Computed values

## SnV3O9 [Cc, monoclinic]
r2SCAN+U and HSE06 results
optical dielectric constant: 3.91
ionic contribution to the dielectric constant: 5.48
index of refraction: 1.98
birefringence magnitude: 0.082
sub-bandgap reflectance: 0.108
αe: 24.7 Å³ per formula unit

## CrB-type NbB [Cmcm]
r²SCAN results
αV/3 at 1000 K: 6.7 ×10⁻⁶ K⁻¹
αV/3 at 1300 K: 6.8 ×10⁻⁶ K⁻¹